Calculated properties

HSE06-D3(BJ)//r2SCAN+rVV10 run on amorphous Si3N4 with NH2 and NH surface densities of 4.3 and 4.3 nm⁻², etch step (*N)SiF3 + HCl(g) → *NH + SiClF3(g) (HCl breaking the last Si-N back bond; once the site has reacted with 2 HF; the site also has a dative bond to *NH2), initial coordination shell of Si: three F at 1.61, 1.61 and 1.63 Å, two N at 1.73 and 2.15 Å, rupture of the 1.73 Å bond, supercell area 1.16 nm² (remark: its edge-sharing tetrahedra may be unusually reactive; one patch of a glass that a learned potential made; one site of one small amorphous model; the surface is metastable, as it has a lower form) finished: theoretical post-step slab gap (thin slab, incl. surface states, free of gaseous products) = 4.46 eV, top of the slab's occupied states relative to vacuum at the end of the step, with any evolved gas removed = -5.29 eV, lowest unoccupied eigenvalue of the reacted slab, referenced to the vacuum level, with no gas-phase products present = -0.83 eV
HSE06-D3(BJ)//r2SCAN+rVV10 run on a-SiO2 with F at an areal density of 4.1 × 10¹⁴ cm⁻², etch step (*O)2SiF2 + CF2(g) → (*O)SiF2-CF2-*O (CF2 inserting into the Si-O back bond; once the site has reacted with 1 HF), 1.45 nm² cell, site where one silicon atom initially has bonds of 1.56 and 1.57 Å to fluorine and 1.60 and 1.60 Å to oxygen and loses the 1.60 Å bond (remark: one edge is a state of the slab's back; one patch of a glass that a learned potential made; one site of one small amorphous model; the surface is metastable, as it has a lower form) finished: theoretical Eg of the thin slab before reaction, surface states included = 7.67 eV, slab valence band maximum (VBM) including surface states, relative to vacuum, before reaction = -9.83 eV, LUMO level of the slab before the etch step (E_vac = 0) = -2.16 eV, theoretical thin-slab energy gap at the reaction saddle point, taking surface states into account = 7.13 eV, theoretical E_gap (thin slab, incl. surface states, products adsorbed) = 7.73 eV
HSE06-D3(BJ)//r2SCAN+rVV10 run on clean Si(100) with a buckled-dimer p(2×2) reconstruction, reaction TaCl5 → TaCl4* + Cl* (dissociative adsorption), 1.18 nm² supercell (remark: its k-points omit Γ, so the gap may be too wide) finished: theoretical thin-slab Eg including surface states prior to reaction = 0.80 eV, highest occupied orbital energy E_HOMO of the unreacted slab (vacuum level at zero) = -5.50 eV, vacuum-aligned lowest empty level of the slab before the surface reaction = -4.70 eV
HSE06-D3(BJ)//r2SCAN+rVV10 run on H/Ge(111) at a coverage of one H on every top-layer Ge atom, etch step (*Ge)3GeCl + HCl(g) → (*Ge)2GeCl2 + *GeH (HCl breaking the Ge-Ge back bond), 1.25 nm² surface cell (remark: its k-points omit Γ, so the gap may be too wide) finished: theoretical Eg of the thin slab before reaction, surface states included = 1.82 eV, slab valence band maximum (VBM) including surface states, relative to vacuum, before reaction = -5.17 eV, LUMO level of the slab before the etch step (E_vac = 0) = -3.35 eV, theoretical thin-slab energy gap at the reaction saddle point, taking surface states into account = 1.50 eV, theoretical E_gap (thin slab, incl. surface states, products adsorbed) = 1.87 eV